Formula, Theory, Remark, Energy required to form a Cu vacancy [eV], Self-interstitial formation energy E_f^SIA of Cu [eV]
Cu self-diffusion along the Σ5 (210)[001] symmetric tilt grain boundary in fcc Cu, RPBE, the same calculation in r2SCAN missed its lab check, 0.36, 0.27